Calculated properties

Task: estimate the PBEsol on r2SCAN geometries result for one impact of a neutral 75 eV Ar atom on Si(100)-(2×1), with one Cl on each dimer atom (incident along the normal, aimed at a point 0.1 Å from the highest atom, which is Cl, on a line that passes 0.10 Å from Cl 1.9 Å above the top and 0.67 Å from Si at the top, slab at 0 K) (remark: not checked against measurements; the slab is thin for this impact; not converged with the k-mesh; a longer run might end differently; one trajectory, not a mean).
Answer: net energy change of the relaxed slab plus any departed species at rest, relative to the pristine slab and the free projectile 14.61 eV